Simulation summary

a C dangling bond (backed by three Si) near the interface of nitrided SiO2 on the polar faces of 4H-SiC, 0.9 Å into the 4H-SiC from interface 2, the C face, (000-1), of 4H-SiC against nitrided SiO2, total charge 0, reaction: C-H + H′2 → C-H′ + HH′ by RPBE (remark: one path at one site in one model; the same calculation in HSE06 missed its lab check) → IS energy vs. isolated neutral passivated site + H₂(g) 1.52 eV, transition-state energy relative to the isolated neutral passivated site and gas-phase H₂ 3.85 eV, energy of the final configuration relative to an isolated uncharged passivated centre and one H₂ molecule in vacuum 1.52 eV